Computed values

Within hybrid DFT (HSE06), the (101) surface of Ba3Lu2O6 [I4/mmm] (8.4 Å film) is found to have a theoretical band gap of 3.83 eV.

The (101) surface plane of tetragonal PtRu2Ti3 [P4/mmm] (5.9 Å film) was studied in hybrid DFT (HSE06), where its theoretical band gap equals 0.00 eV.

The (010) surface plane of orthorhombic Bi2CaO4 [Fdd2] (6.0 Å film) was studied in SOGGA, where its theoretical band gap equals 2.47 eV.

W2Co2Cu3Ni [Fmmm] was studied in AM05, where its theoretical band gap equals 0.00 eV.

Within HSE03, the (110) surface plane of monoclinic La3NTeSe [P2_1/m] (7.6 Å film) is found to have a theoretical band gap of 0.00 eV.

Within WC, the (10-11) surface of NiSnO3 [R-3] (8.6 Å film) is found to have a theoretical band gap of 0.20 eV.

Within hybrid DFT (HSE06), CaZnCl4 [I41/a] is found to have a theoretical band gap of 5.91 eV.

Within hybrid DFT (HSE06), the (11-20) surface plane of rhombohedral ordered Y2AgIn0.5Ga0.5 [R-3m] (12.8 Å film) is found to have a theoretical band gap of 0.00 eV.